* amorphous In-Ga-Zn oxide (In:Ga:Zn = 10:1:1), O atom (bonded to 3 In and 1 Ga; to 2 In and 1 Ga without the defect; 3.03 Å from the defect) at an O vacancy (charge +2; the missing O was bonded to 2 In and 1 Ga; nearest metals Ga at 1.3 Å, In at 2.4 Å, In at 2.5 Å, Zn at 2.9 Å and In at 3.3 Å): LAK on r2SCAN geometries (remark: such values missed their lab check; a learned potential made the glass; includes a lasting rearrangement of the glass) C_Q(¹⁷O) 2.65 MHz
* a-Ga-Zn-O (cation ratio Ga:Zn = 2:1), O atom (bonded to 2 Ga and 1 Zn at 1.81 to 1.92 Å), quenched sample no. 7, free of defects: r2SCAN with semicore states (remark: such values missed their lab check; a learned potential made the glass) C_Q(¹⁷O) 5.97 MHz